{"compound": "Pt2SSe2Te", "space_group": "Pm, No. 6", "method": "r2SCAN+D3(BJ)", "DOS near EF (about ±0.4 eV) [states/eV per atom]": 0.234}
{"compound": "ScPdP", "space_group": "Pnma", "system": "(001) surface, 11.2 Å film", "method": "HSE06", "remark": "doubtful: it includes the strain energy of another functional's geometry", "surface energy per unit area [J/m²]": 1.90}
{"compound": "Y3Co2Zn(110) surface", "space_group": "P4/mmm, No. 123", "system": "film thickness 4.7 Å", "method": "mBEEF", "DOS near EF (about ±0.2 eV) [states/eV per atom]": 0.990, "spin polarization near the Fermi level [%]": -33.26, "max. atomic spin moment ms [Bohr magnetons]": 1.286}
{"compound": "Ti2TaNb8(110) surface", "space_group": "C2/m, No. 12", "system": "film thickness 8.6 Å", "method": "PBEsol", "DOS near EF (about ±0.2 eV) [states/eV per atom]": 1.440}
{"compound": "CoPt3(110) surface", "space_group": "Pmmm, No. 47", "system": "film thickness 6.6 Å", "method": "vdW-DF", "remark": "doubtful: it includes the strain energy of another functional's geometry", "surface energy per unit area [J/m²]": 1.56}
{"compound": "Ba3PAs", "space_group": "Cmmm", "system": "Sn substituting for As (4-fold site), 1 in 6", "method": "HSE06", "substitution energy E_sub [eV]": 1.69}
{"compound": "BeCd3Te4(100) surface", "space_group": "I-42m, No. 121", "system": "film thickness 15.7 Å", "method": "WC", "ionization potential (IP) [eV]": 5.36}
{"compound": "W2Ga2Al7", "space_group": "C2/m, No. 12", "method": "rMS-RPBEl", "remark": "doubtful: it includes the strain energy of another functional's geometry", "enthalpy of formation [eV/atom]": -0.05}